Simulation summary

When the aqueous cleavage of the Si-N bond of Si(NH2)2F-NHSiH3 (a cluster model of silicon nitride) by acid hydrolysis with H3O⁺ (no further explicit waters, etchant at 1 mol/L, associative path) is calculated with LC-ωPBE-D3(BJ)/SMD//B3LYP-D4 (remark: this method missed its lab check; with so few waters the separated reactants lie too high, so the etchant seems too reactive), the relative Gibbs energy of the post-reaction complex (25 °C, separated reactants as zero) is -89.6 kJ/mol.

We ran r2SCAN+rVV10//rev-vdW-DF2 on CFO/Rh(211) (remark: the same calculation in rev-vdW-DF2 missed its lab check; the slab's lower magnetic state isn't used) and found that its formation energy with H₂O(g), CH₄(g), HF(g) and H₂(g) as reference species is 1.38 eV.